{"formula": "Ta4AsP7", "sg": "P1", "xc": "r2SCAN meta-GGA", "maximum zone-centre phonon frequency ω_max of the modelled cell [cm-1]": 437.2, "ΔH_mix relative to TaP₂ (C2/m) and TaAs₂ (C2/m) [meV atom⁻¹]": 7.178}
{"formula": "N₈Si₅Zr", "sg": "#216", "xc": "HSE06 hybrid DFT", "maximum zone-centre phonon frequency ω_max of the modelled cell [cm-1]": 1094, "ΔH_mix relative to Si₃N₄ (Fd-3m) and Zr₃N₄ (Fd-3m) [meV atom⁻¹]": 194.7}